1. TiAl2Ge (titanium aluminum germanide) in I-4m2, No. 119, (112) facet: LDA surface energy 1.36 J/m2
2. CsTi12Mo6N21 (cesium titanium molybdenum nitride) in P-31m, No. 162: r2SCAN energy of formation -1.30 eV/atom